RPBE on r²SCAN geometries run on cubic Mo3Al (space group Pm-3n), K impurity, chemical potentials bounded by the elemental phases or spontaneous vacancy formation, competing compounds not considered (remark: the same calculation in r2SCAN missed its lab check) finished: equilibrium activation energy of diffusion by Mo vacancies, from its most stable site (Mo-rich) = 4.97 eV, equilibrium activation energy of diffusion by Mo vacancies, from its most stable site (Al-rich) = 4.67 eV
optB86b-vdW on r²SCAN geometries run on cubic Mo3Si (trimolybdenum silicide) (space group Pm-3n), Mn impurity, chemical potentials bounded by the elemental phases or spontaneous vacancy formation, competing compounds not considered (remark: the same calculation in r2SCAN missed its lab check; this route is in doubt) finished: equilibrium activation energy of diffusion by Mo vacancies, from its most stable site (Mo-rich) = 4.57 eV, equilibrium activation energy of diffusion by Mo vacancies, from its most stable site (Si-rich) = 3.96 eV